Computed values

Calculations on the reaction O(g) → O(surface) on Cl-terminated Ge(100)-(2×1) (one Cl on each dimer atom) after adsorption of 6.3 O per nm² (surface area of 1.28 nm² per cell) with rev-vdW-DF2//r2SCAN+rVV10 (remark: r2SCAN+rVV10 missed its lab check on metals; a rebuilt layer, which a real surface needn't reach) yield a ΔE_r averaged over coverage from 0 to this value of -5.47 eV.